DFT results

| Formula | Space group | Case | Method | Result |
|---|---|---|---|---|
| Cu₂Sr₅O₈ | I4/mmm | - | r2SCAN+rVV10 | elastic shear modulus 51 GPa; Young's modulus of elasticity 133 GPa |
| Ti₅ZrON₅ | Cm | NM calculation | r2SCAN | calculated density 5.76 g/cc; cohesive energy Ec 6.71 eV per atom; D(EF) 0.408 per eV per atom |
| LiYF4 | I41/a | - | an optimally tuned hybrid (PBE-based, with a spin-orbit correction) | calculated Eg^dir − Eg (optimally tuned hybrid) 0.00 eV |
| HgCd2Te2Se | Cmc21 | - | r2SCAN+rVV10 | bulk modulus B 45 GPa |
| Zn₂CaN₂ | P3̄m1 | - | r2SCAN+rVV10 | magnetic moment 0.00 Bohr magnetons per atom |
| MgZnSi2As4 | I-4 | (100) surface | r2SCAN | r2SCAN E_ads(H₂, molecular) -0.10 eV |
| In₃Sc₁₀Te₃ | P6̄2m | interstitial H | r2SCAN+rVV10 | binding energy of an extra hydrogen atom to the host lattice 0.73 eV; relaxation volume Ω_rel of an interstitial hydrogen atom -2.0 Å^3; change in the cell's net magnetic moment due to a single hydrogen interstitial 0.00 Bohr magnetons |
| WSn₃O₆ | C2/c | interstitial Cl | r2SCAN+rVV10, against HSE06's band edges | donor energy level below the bottom of the conduction band 1.24 eV; acceptor energy level EA measured from the top of the valence band 1.41 eV; distance of the deepest charge transition level from the closer band edge 1.24 eV |
| Lu₆Ba₄O₁₃ | Iba2 | - | r2SCAN | magnetic moment 0.00 Bohr magnetons per atom |
| Cu₃KO₄ | Cmmm | - | r2SCAN | calculated density 4.18 g/cc; energy above the convex hull of competing phases 63 meV atom⁻¹; cohesive energy Ec 3.89 eV per atom; D(EF) 0.02 per eV per atom |
| CdIn2GeN4 | I-42m | - | evGW0 | calculated electronic band gap 1.07 eV |
| HoNa₃I₆ | C2 | - | r2SCAN+rVV10 | mean atomic volume 37.2 Å³/atom |
| TcIr2 | Cmcm | - | r2SCAN | mean atomic volume 14.1 Å³/atom |
| CsTlSe | P4/nmm | - | r2SCAN+rVV10 | calculated density 6.14 g/cc; energy above the convex hull of competing phases 76 meV atom⁻¹; cohesive energy Ec 2.81 eV per atom |
| InAl31Sb16P16 | C2 | - | HSEsol | calculated band gap including spin-orbit coupling 1.61 eV; calculated density 3.64 g/cc; energy above the convex hull of competing phases 40 meV atom⁻¹ |
| Ag₂₆LiF₂₇ | Fm3̄m | - | r2SCAN | calculated density 6.99 g/cc; energy above the convex hull of competing phases 25 meV atom⁻¹; cohesive energy Ec 3.04 eV per atom |